compound & space group & system & theory & result \\
\hline
B2NP & P-3m1 & at 3 GPa & DFT-LDA & density of states within about 0.2 eV of the Fermi level 0.096 states/eV per atom \\
SmNaS2 & R-3m & - & DFT-LDA & density of states within about 0.2 eV of the Fermi level 2.269 states/eV per atom; mean Fermi velocity 0.626 10⁵ m/s; spin polarisation near the Fermi level 100 %; largest spin moment on one atom 5.157 μB \\
Mn3Ir & P63/mmc & +1.6% biaxial strain in the (11-20) plane & GGA-PBEsol & density of states within about 0.2 eV of the Fermi level 1.107 states/eV per atom; energy relative to the unstrained cell 10.81 meV/atom; mean in-plane stress, positive in tension 9.508 GPa \\
MgSi2 & R-3m & - & GGA-PBE & density of states within about 0.2 eV of the Fermi level 0.268 states/eV per atom; mean Fermi velocity 7.838 10⁵ m/s \\